MgZnO2 (space group P3m1), P3m1 order with 50% unlike pairs by HSE06@PBE => computed E_g 3.6 eV; vs measured: Mg0.5Zn0.5O (alloy): band gap 4.5 eV (film)
ZnSnO2 (space group P4mm, no. 99) by PBE+D3(BJ) => ΔH_f -1.1 eV/atom